Simulation summary

* film of fcc Pt (110) on fcc Ac (100), lattice match 4: r2SCAN+rVV10 work per unit area to separate the interface into two free surfaces 4.71 J/m², smallest cross-interface atomic separation 2.88 Å, junction contact potential 2.82 eV
* film of cubic Ar (111) on α-GaGeTe (0001): r2SCAN+rVV10 work per unit area to separate the interface into two free surfaces 0.126 J/m², smallest cross-interface atomic separation 3.93 Å, potential step due to the interface dipole -0.0927 eV
* film of monoclinic TaAs2 (20-1) on hexagonal Ru (10-10): r2SCAN+rVV10 work per unit area to separate the interface into two free surfaces 3.92 J/m², smallest cross-interface atomic separation 2.37 Å, junction contact potential 0.339 eV
* film of tetragonal MoSi2 (001) on anti-bixbyite Mg3P2 (110): r2SCAN+rVV10 (remark: this method failed a lab check: work of separation) work per unit area to separate the interface into two free surfaces 1.39 J/m²
* film of cubic ZrRh3 (111) on cubic TaIr3 (111): r2SCAN+rVV10 work per unit area to separate the interface into two free surfaces 6.03 J/m², smallest cross-interface atomic separation 2.69 Å, junction contact potential -0.889 eV
* film of face-centered cubic Ag (110) on tetragonal GeO2 (110), lattice match 2: r2SCAN+rVV10 (remark: this method failed a lab check: work of separation) work per unit area to separate the interface into two free surfaces 1.01 J/m²
* film of monoclinic Ga2Se3 (010) on cubic ScNiSb (110): r2SCAN+rVV10 work per unit area to separate the interface into two free surfaces 1.35 J/m², smallest cross-interface atomic separation 2.24 Å, potential step due to the interface dipole 0.706 eV
* film of cubic Rb2O (111) on hexagonal WSe2 (0001): r2SCAN+rVV10 work per unit area to separate the interface into two free surfaces 0.317 J/m², smallest cross-interface atomic separation 3.43 Å, potential step due to the interface dipole -2.26 eV
* film of tetragonal TiSb2 (101) on orthorhombic TiSi (001): r2SCAN+rVV10 work per unit area to separate the interface into two free surfaces 1.84 J/m², smallest cross-interface atomic separation 2.54 Å, junction contact potential 0.365 eV
* film of rhombohedral As (0001) on wurtz-stannite Cu2HgSiS4 (010): r2SCAN+rVV10 (remark: this method failed a lab check: work of separation) work per unit area to separate the interface into two free surfaces 0.447 J/m²
* film of rhombohedral CrBr3 (0001) on hexagonal MoSe2 (0001): r2SCAN+rVV10 work per unit area to separate the interface into two free surfaces 0.246 J/m², smallest cross-interface atomic separation 3.61 Å, potential step due to the interface dipole 0.138 eV
* Fm-3m Ag(111) on R-3c NdAlO3(0001), fit 4: r2SCAN+rVV10 (remark: this method failed a lab check: work of separation) work per unit area to separate the interface into two free surfaces 0.647 J/m²
* film of cubic TiPtSn (110) on monoclinic SrBi2O4 (100): r2SCAN+rVV10 work per unit area to separate the interface into two free surfaces 1.75 J/m², smallest cross-interface atomic separation 1.76 Å, potential step due to the interface dipole 2.24 eV
* Pd (111) deposited on wurtzite-structured BeO (11−20): r2SCAN+rVV10 (remark: this method failed a lab check: a work of adhesion's change between two substrates) reversible work per unit area to separate the interface into two free surfaces 0.940 J/m², adhesion energy Wad (capped at twice the metal's surface energy) 0.945 J/m², wetting angle 120 degrees
* film of cubic CdTe (110) on tetragonal Cu2S (100): r2SCAN+rVV10 work per unit area to separate the interface into two free surfaces 0.341 J/m², smallest cross-interface atomic separation 2.60 Å, potential step due to the interface dipole -0.0876 eV
* Pnma SrCaSn(100) on I-42m Zr3GeO8(001): r2SCAN+rVV10 work per unit area to separate the interface into two free surfaces 1.53 J/m², smallest cross-interface atomic separation 2.18 Å, potential step due to the interface dipole -2.27 eV
* film of cubic HfO2 (111) on apatite Ca5P3O12F (0001): r2SCAN+rVV10 work per unit area to separate the interface into two free surfaces 0.788 J/m², smallest cross-interface atomic separation 2.16 Å, potential step due to the interface dipole 1.53 eV
* NiSe2 in bilayer form: r2SCAN+rVV10 (remark: this method failed a lab check: work of separation) energy per unit area required to separate the layers 0.431 J/m²
* film of tetragonal ZnSnAs2 (110) on cubic CdS (110): r2SCAN+rVV10 work per unit area to separate the interface into two free surfaces 1.30 J/m², smallest cross-interface atomic separation 2.35 Å, potential step due to the interface dipole -0.135 eV
* film of monoclinic Nb2Se (100) on L12 NbIr3 (110): r2SCAN+rVV10 work per unit area to separate the interface into two free surfaces 3.44 J/m², smallest cross-interface atomic separation 2.53 Å, junction contact potential -0.592 eV
* film of orthorhombic V2C (010) on α-W (110): r2SCAN+rVV10 work per unit area to separate the interface into two free surfaces 5.22 J/m², smallest cross-interface atomic separation 2.04 Å, junction contact potential -1.46 eV
* film of orthorhombic Ag3AsS4 (010) on monoclinic LuNbO4 (22-1): r2SCAN+rVV10 work per unit area to separate the interface into two free surfaces 0.729 J/m², smallest cross-interface atomic separation 2.31 Å, potential step due to the interface dipole 0.00538 eV
* film of monoclinic Ba2ZnO3 (001) on tetragonal PbTiO3 (100): r2SCAN+rVV10 work per unit area to separate the interface into two free surfaces 2.32 J/m², smallest cross-interface atomic separation 1.84 Å, potential step due to the interface dipole -1.83 eV
* film of rhombohedral Ba3Nb2O8 (01-12) on cubic ZrOS (110): r2SCAN+rVV10 work per unit area to separate the interface into two free surfaces 1.52 J/m², smallest cross-interface atomic separation 2.14 Å, potential step due to the interface dipole -2.41 eV
* film of NaCl-type ThSe (100) on zircon-type HfSiO4 (110): r2SCAN+rVV10 (remark: this method failed a lab check: work of separation) work per unit area to separate the interface into two free surfaces 1.14 J/m²
* film of orthorhombic NbB (010) on cubic InP (110): r2SCAN+rVV10 (remark: this method failed a lab check: work of separation) work per unit area to separate the interface into two free surfaces 2.98 J/m²
* CuZn (110) deposited on Zr-terminated orthorhombic perovskite-structured SrZrO3 (101): r2SCAN+rVV10 (remark: this method failed a lab check: a work of adhesion's change between two substrates) reversible work per unit area to separate the interface into two free surfaces 1.07 J/m², adhesion energy Wad (capped at twice the metal's surface energy) 1.07 J/m², wetting angle 110 degrees
* film of cubic ZrRu (100) on zinc-blende ZnTe (110): r2SCAN+rVV10 (remark: this method failed a lab check: work of separation) work per unit area to separate the interface into two free surfaces 2.14 J/m²
* film of body-centered tetragonal In (110) on α-Pt2Si (101), lattice match 3: r2SCAN+rVV10 work per unit area to separate the interface into two free surfaces 2.19 J/m², smallest cross-interface atomic separation 2.69 Å, junction contact potential -0.853 eV
* Rh (001) deposited on calcite-structured CaCO3 (10−14): r2SCAN+rVV10 (remark: this method failed a lab check: a work of adhesion's change between two substrates) reversible work per unit area to separate the interface into two free surfaces 0.920 J/m², adhesion energy Wad (capped at twice the metal's surface energy) 0.923 J/m², wetting angle 134 degrees
* film of cubic ScF3 (110) on tetragonal CuInS2 (110): r2SCAN+rVV10 work per unit area to separate the interface into two free surfaces 1.13 J/m², smallest cross-interface atomic separation 2.17 Å, potential step due to the interface dipole 0.752 eV
* film of hexagonal Re (10-10) on cubic SrS (100), lattice match 2: r2SCAN+rVV10 (remark: this method failed a lab check: work of separation) work per unit area to separate the interface into two free surfaces 1.88 J/m²